orthorhombic Mg3ZnSe4 (space group Amm2), under biaxial strain of -1% in the (010) plane by r²SCAN => average volume per atom 26.3 Å3/atom